Simulation summary

With r2SCAN meta-GGA, we obtain for YMn₂Se₄ (Cmcm) a calculated band gap of 0.0 eV.
Calculations on Sr₂CuO₂Se (P4/mmm) with HSE06 hybrid DFT yield a calculated band gap of 1.9 eV.
Calculations on K₃(O₂)₂Cl (Immm) with HSE06 hybrid DFT yield a calculated band gap of 2.1 eV.
With r2SCAN meta-GGA, we obtain for Ir₃In₇ (Im3̄m) a calculated band gap of 0.0 eV.
With HSE06 hybrid DFT, we obtain for Nb5V3S20 (Cm) a calculated band gap of 0.4 eV.
With r2SCAN meta-GGA, we obtain for Rh2Ga (I4/mmm) a calculated band gap of 0.0 eV.
Calculations on AgAuSn₄ (I4̄m2) with r2SCAN meta-GGA yield a calculated band gap of 0.0 eV.
With r2SCAN meta-GGA, we obtain for YZn2Al3 (C2/m) a calculated band gap of 0.0 eV.
Calculations on Ca₂AgIrO₆ (P1) with HSE06 hybrid DFT yield a calculated band gap of 1.4 eV.
With r2SCAN meta-GGA, we obtain for SrPdZn (Pnma) a calculated band gap of 0.0 eV.
Calculations on RbK2Cu3P2 (R-3m) with HSE06 hybrid DFT yield a calculated band gap of 2.1 eV.
With r2SCAN meta-GGA, we obtain for WNi (P2₁/m) a calculated band gap of 0.0 eV.